First-principles data

According to r2SCAN+rVV10, B-doped wurtzite AlN with B on 25% of cation sites (stress-free, one quasi-random Al36B12N48 cell) (remark: this method missed its lab check) has an electromechanical coupling kt² of 2.5 %.
According to PBEsol ΔSCF on r2SCAN+rVV10 geometries, a C atom (in CH3Cl2Si; bonded to 3 H and Si) of reacted SiMeCl3 (split into CH3Cl2Si (on Ni and Si) and Cl (on Si)) on clean NiSi(010) slab (Miller indices referred to the Pnma cell with b shortest) (coverage 0.89 per nm²) (remark: not checked against measurements; the thin slab distorts; the surface is metastable, as it has a lower form; other products may be lower) has a core-level C 1s binding-energy shift (relative to C bonded to 3 H and Si in gaseous SiMeCl3, after adding the adsorbate-free surface's work function) of -1.89 eV.
At the ωB97M(2)//ωB97M-V level, the gas-phase reaction Cu(iPr-amd)2 + H2O → Cu(OH)(iPr-amd) + HiPr-amd (iPr-amd: N,N'-diisopropylacetamidinato) (remark: not checked against measurements; the saddle lies below the separated products; the reactants first form a complex; the barrier from the reactants' complex may be much higher) shows an activation enthalpy at 298 K (one step, from separated reactants) of -32.3 kJ/mol.
According to DFT-r2SCAN, the tetragonal polymorph of Hf0.5Zr0.5O2 (P42/nmc) with cerium replacing 6.25% of the host cations (stress-free, one quasi-random Hf15Zr15Ce2O64 cell) has a shortest edge of the pseudocubic cell of 5.097 Å, a middle edge of the pseudocubic cell of 5.101 Å and a longest edge of the pseudocubic cell of 5.232 Å.
According to DFT-r2SCAN, an H atom in an interstitial position near the boundary between nitrided SiO2 and 4H-SiC polar faces (1.9 Å into the amorphous SiO2 from interface 1, the Si face, (0001), of 4H-SiC against nitrided SiO2, bonded to 1 N at charge +1, bonded to 1 Si at charge -1) (remark: one site in one model; the same calculation in HSE06 missed its lab check) has an effective correlation energy U (charge 0) of -2.67 eV.
At the DFT-PBEsol level, the solute Ru on the (100) surface of Cu in Fm-3m (unreconstructed, with the step along [011], on the vicinal (9 -1 1) surface with terraces 11.4 Å wide, one Ru per 7.6 Å of step, with Ru in place of a top-layer Cu atom in the terrace's middle) shows a magnetic moment of Ru of 0.4 μB.
At the r2SCAN with HSE06 band edges level, Ni_i in fluorite CaF2 (remark: a lower state may be missing; a further charge may be stable; the carriers may be the host's own; a charge may not be stable) shows a highest stable charge of 3 e.
At the DFT-HSE06 level, the H_i-F_O complex in alpha-quartz SiO2 in No. 154 (charge -1, spin 1/2, about C1 symmetry, nucleus: O with 2 Si at 1.61 to 1.65 Å, 1.65 Å from the atom with the most spin) (remark: this charge is never the stable one) shows an isotropic ¹⁷O hyperfine coupling a of -14.6 MHz, an axial ¹⁷O hyperfine coupling b (A∥ = a + 2b) of -2.41 MHz, a quadrupole coupling eQVzz/h of ¹⁷O of -5.87 MHz, a field-gradient asymmetry η of 0.14, a net spin on the atom (in its Voronoi cell) of 0.015 electrons and a net s spin on the atom (in its PAW sphere) of 0.002 electrons.
At the rev-vdW-DF2//r2SCAN+rVV10 level, the reaction Zr* + 4 F* + 4 SiCl4(g) → ZrCl4(g) + 4 SiFCl3(g) at the added Zr atom (originally bonded to 6 F) on β-ZrF4(100) bearing one additional ZrF4 unit (1.54 nm² cell) (remark: r2SCAN+rVV10 missed its lab check on which materials etch) shows an overall reaction energy per atom removed of 0.31 eV.
According to scalar-relativistic r2SCAN, an isolated Kr⁰–Xe⁰ atom pair (lowest electronic state found, the interaction energy over the bare nuclei's repulsion) (remark: this method missed its lab check on noble gases' repulsion below 80 eV) has a screening function (1.3 Å apart) of 0.00426, a screening function (1.4 Å apart) of 0.00333, a screening function (1.5 Å apart) of 0.00262, a screening function (1.6 Å apart) of 0.00210, a screening function (1.8 Å apart) of 0.00136 and a screening function (2 Å apart) of 0.000869.
According to ωB97M-V//ωB97X-D3(BJ), the gas-phase dissociation WEtCl5 → WCl5 + C2H5 (remark: not checked against measurements) has a bond dissociation energy at 0 K of 0.79 eV.
According to HISS, the C_i-Ga_Si complex in diamond cubic Si in No. 227 (net spin 0 μB at charge +1 and 1 μB at charge 0, in a metastable form at charge +1) (remark: one charge would lose its carrier to a band; such barriers missed their lab check, and real ones can be far lower) has a classical capture barrier from the configuration-coordinate curves (hole capture at charge 0) of 0.07 eV and a Marcus capture barrier (hole capture at charge 0) of 0.07 eV.
At the r2SCAN+rVV10 level, the reaction Si-O + H2O → Si-OH + H-O of one molecule with one Si-O bond in glassy HfSiO4 (at one 1.59 Å bond picked for a low transition state, with the attacked Si bonded to 4 O, and the leaving O to 1 Si and 1 Hf at an angle of 117° to the bond, in the product) (remark: a learned potential made the glass; other bonds change too; the attacked bond doesn't fully break) shows a distance from the attacked Si to the leaving O of 1.70 Å, a distance from the attacked Si to the molecule's O of 1.88 Å, a distance from the molecule's O to the transferred H of 2.21 Å and a distance from the leaving O to the transferred H of 0.97 Å.
At the optB88-vdW//rev-vdW-DF2 level, Mo(CH2CHCHCH2)2 adsorbed on Mo(110) (remark: the same calculation in rev-vdW-DF2 missed its lab check) shows a formation energy (against Mo(s), CH4(g) and H2(g)) of 5.12 eV.
At the scalar-relativistic r2SCAN level, an isolated Ti⁰–Br⁰ atom pair (lowest electronic state found, relative to the separate atoms) (remark: not checked against measurements) shows an interaction energy (0.6 Å apart) of 744.9 eV, an interaction energy (0.7 Å apart) of 458.1 eV and an interaction energy (0.8 Å apart) of 292.4 eV.
At the ωB97X-D3(BJ) level, gaseous Ta(SH)5 (name: pentakis(sulfanyl)tantalum) shows a shortest Ta-S distance (center to ligand) of 2.350 Å, a longest Ta-S distance (center to ligand) of 2.391 Å, a smallest S-Ta-S angle of 85 degrees and a largest S-Ta-S angle of 160 degrees.
At the B2GP-PLYP-D3(BJ)//ωB97X-D3(BJ) level, the gas-phase dissociative ionization e⁻ + MgH(vinyl) → MgH⁺ + C2H3 + 2 e⁻ (remark: not checked against measurements) shows a thermochemical threshold energy at 0 K of 10.02 eV.
At the r2SCAN+rVV10 with PBEsol's Born charges and ε∞ level, rutile-type TiO2 with 2 substitutional Al on the Ti sublattice and 1 vacancy on the O sublattice per 12-formula-unit cell (one quasi-random cell, stress-free, space group P1, the ideal rutile cell's axes a ≤ b, single domain at 0 K and fixed strain) (remark: this method missed its lab check; the cell is polar, so this may be a frozen ferroelectric's response; undoped rutile TiO2 comes out much too soft) shows a mean static permittivity of 125, a static permittivity along a of 120, a static permittivity along b of 120 and a static permittivity along c of 136.
At the r2SCAN+rVV10 level, a free-standing (111) film of 5 cation layers cut from non-polar orthorhombic (Pbcn) HfO2 (indexed on a 4.9 × 5.7 × 5.2 Å cell, in-plane lattice relaxed, with areas as cut, bare) (remark: not checked against measurements; the film left that phase as it relaxed, and what it became depends on the search) shows an excess energy per surface area (mean of both faces, relative to the crystal) of 1.284 J/m², an energy relative to the bulk monoclinic (P21/c) phase of 505.8 meV per cation and a magnitude of the difference between its faces' vacuum levels of 0.01 eV.
At the r2SCAN with HSE06 band edges level, Ni_Be in wurtzite BeO (in the growth that favours it most, with chemical potentials relative to the elements of -1.31 eV for Ni and -4.85 eV for Be) (remark: not checked against measurements) shows a formation energy with Fermi level at valence band top (charge +2) of -0.93 eV, a formation energy with Fermi level at valence band top (charge +1) of -0.59 eV, a formation energy with Fermi level at valence band top (charge 0) of 1.86 eV, a formation energy with Fermi level at valence band top (charge -1) of 7.59 eV, a formation energy with Fermi level at valence band top (charge -2) of 15.41 eV and a formation energy with Fermi level in mid gap of 1.86 eV.
At the r2SCAN+rVV10 level, Ag3 cluster on Ru(0001) (lowest form found, unreacted with the surface) (remark: this method missed its lab check; the program warned about an electronic state) shows a binding energy per atom against isolated adatoms (positive if bound) of 0.12 eV, an energy to detach one atom as an isolated adatom of 0.24 eV, an energy per atom relative to the bulk metal of 0.04 eV and a binding energy per atom against free atoms (positive if bound) of 3.13 eV.
According to PBE0-D3(BJ)//ωB97X-D3(BJ), WCl6 + BH3 → WHCl5 + BH2Cl (gas-phase ligand exchange) (remark: not checked against measurements) has a reaction enthalpy at 298 K of -18.5 kJ/mol.
According to PBE0-D3(BJ)//ωB97X-D3(BJ), cleavage of the TaCl3(NH2)–Cl bond in gas-phase TaCl4(NH2) (remark: not checked against measurements) has a bond dissociation energy at 0 K of 3.90 eV.
At the ωB97X-D3(BJ) level, the gas-phase protolysis Ru(C2H5)Cp(CO)2 + CH3CH(CH3)OH → Ru(CH3CH(CH3)O)Cp(CO)2 + C2H6 shows an activation entropy at 298 K and 1 bar (from separated reactants, singlet path) of -190.4 J/(mol K) and a zero-point contribution to the activation enthalpy (from separated reactants, singlet path) of -10.1 kJ/mol.
At the DFT-PBEsol level, perovskite (SrTiO3)_8 containing 4 substitutional Ba at Sr positions (one quasi-random cell, (001) film at +3% biaxial strain, space group Ama2, pseudocubic axes a ≤ b) (remark: not checked against measurements; for one orientation of the dopants; the cell is polar, so this may be a frozen ferroelectric's response; omits the quantum motion that keeps real SrTiO3 non-polar; includes local shifts around the defects) shows an ionic polarization from formal charges of 32.7 μC/cm².
According to DD-RSH-CAM, Co_Sn in rutile SnO2 (remark: this method missed its lab check on levels) has an emission width at 300 K (electron capture at charge 0) of 0.70 eV.
At the LC-ωPBE level, a Si dangling bond with three Si back-bonds in the near-interface region of Si(001) covered by Al2O3 (0.5 Å into the Si from interface 2, the lower (001) face of Si against Al2O3, total charge 0, reaction: Si• + HF → Si-F + H) (remark: one path at one site in one model; the released atom ends up bonded, not free; an end point may not be fully relaxed; not checked against measurements) shows a reaction energy from separated reactants to separated products of 0.03 eV.
At the DFT-PBEsol level, YRh2Ge2 in No. 139 (r2SCAN structure) shows a mean Fermi velocity of 5.27 ×10⁵ m/s.
According to ωB97M-V//ωB97X-D3(BJ), the gas-phase dissociation Ta(O)Me2 → TaMe2 + O (remark: not checked against measurements) has a bond dissociation energy at 0 K of 8.13 eV.
At the ωB97M-V//ωB97X-D3(BJ) level, the gas-phase dissociative ionization e⁻ + RhCp(CO)(PF3) → RhCp(PF3) + CO⁺ + 2 e⁻ (remark: not checked against measurements; a ground state's spin is unsure) shows a thermochemical threshold energy at 0 K of 16.43 eV.
According to DFT-r2SCAN, the Σ3 (55-4)/(-1-18)[1-10] asymmetric tilt grain boundary in bcc W has a shortest W-W distance of 2.55 Å.
At the HSE06 + Boltzmann transport with a constant mean free path level, SrPd2Ge2 in I4/mmm (r2SCAN structure) (remark: the same calculation in r2SCAN missed its lab check) shows an ordinary weak-field Hall coefficient at 295 K (negative if electron-like) (field along a) of 0.210 ×10⁻¹⁰ m³/C, an ordinary weak-field Hall coefficient at 295 K (negative if electron-like) (field along c) of 0.843 ×10⁻¹⁰ m³/C and an ordinary weak-field Hall coefficient at 295 K (negative if electron-like) (averaged over directions) of 0.421 ×10⁻¹⁰ m³/C.